Computed values

crystal, case, method, remark, result
bcc Mo(001)/O/bcc Mo(001) junction with 15.1 O atoms per nm², "listed from the bottom up, close-packed rows parallel", PBEsol + Landauer transport, the same calculation in r2SCAN missed its lab check on sharp joins of pure metals; an idealized interface; a lower structure may exist, ASR (area-specific resistance) 2.14 fΩ m²; mean probability of electron backscattering at the interface 73.2 %; Landauer conductance divided by cross-sectional area 0.3419 ×10¹⁵ S/m²
asymmetric 40.5° grain boundary (5 -14 3)/(-5 -13 6) (Σ23) in fcc Rh, -, PBEsol + Landauer transport, the same calculation in r2SCAN missed its lab check, ASR (area-specific resistance) 0.431 fΩ m²; mean electron reflectivity seen from the (5 -14 3) grain 50.5 %; mean electron reflectivity seen from the (-5 -13 6) grain 49.9 %; Landauer conductance divided by cross-sectional area 1.164 ×10¹⁵ S/m²
Ir (fcc) STGB Σ13 [001] (510), -, PBEsol with spin–orbit coupling + Landauer transport, the same calculation in r2SCAN missed its lab check, ASR (area-specific resistance) 0.581 fΩ m²; mean probability of electron backscattering at the interface 52.9 %; Landauer conductance divided by cross-sectional area 0.9114 ×10¹⁵ S/m²
Σ59 (7-13)[11-2] symmetric tilt grain boundary in rock-salt TaC, -, LAK + Landauer transport, the same calculation in r2SCAN missed its lab check on pure metals' clean boundaries, ASR (area-specific resistance) 1.37 fΩ m²; mean probability of electron backscattering at the interface 59.1 %; Landauer conductance divided by cross-sectional area 0.4309 ×10¹⁵ S/m²
bcc Mo(110) / D513 Cu2Al3(11-20) junction, "listed from the bottom up, matched at 11:2 surface cells, strained by up to 2.3%, each crystal's close-packed rows turned from the last one's by 9°", r2SCAN + Landauer transport, this method missed its lab check on sharp joins of pure metals; an idealized interface; a lower structure may exist, ASR (area-specific resistance) 2.24 fΩ m²; mean electron reflection probability for incidence from the lower Mo 76.5 %; mean R for electrons entering the interface from the upper Cu2Al3 50.7 %; Landauer conductance divided by cross-sectional area 0.2843 ×10¹⁵ S/m²
CsCl-type NiAl bicrystal misoriented by 35.4° with Al-for-Ni substitution at its asymmetric Σ27 (1 -4 1)/(-11 -4 5) boundary, "lowest arrangement found, 3.83 antisite atoms per nm²", LAK + Landauer transport, the same calculation in r2SCAN missed its lab check on pure metals' clean boundaries, ASR (area-specific resistance) 0.985 fΩ m²; mean electron reflectivity seen from the (1 -4 1) grain 49.4 %; mean electron reflectivity seen from the (-11 -4 5) grain 50.7 %; Landauer conductance divided by cross-sectional area 0.5074 ×10¹⁵ S/m²
hcp Ru(0001) / B20 PtAl(001) junction, "listed from the bottom up, matched at 15:4 surface cells, strained by up to 1%, each crystal's close-packed rows turned from the last one's by 7°", PBEsol + Landauer transport, the same calculation in r2SCAN missed its lab check on sharp joins of pure metals; an idealized interface, ASR (area-specific resistance) 7.81 fΩ m²; mean electron reflection probability for incidence from the lower Ru 94.3 %; mean R for electrons entering the interface from the upper PtAl 54.7 %; Landauer conductance divided by cross-sectional area 0.09537 ×10¹⁵ S/m²
Σ43 (556)[1-10] symmetric tilt grain boundary in bcc Ta, -, PBEsol with spin–orbit coupling + Landauer transport, the same calculation in r2SCAN missed its lab check; a lower structure may exist; may depend on the cell's size, ASR (area-specific resistance) 1.13 fΩ m²; mean probability of electron backscattering at the interface 66.4 %; Landauer conductance divided by cross-sectional area 0.5892 ×10¹⁵ S/m²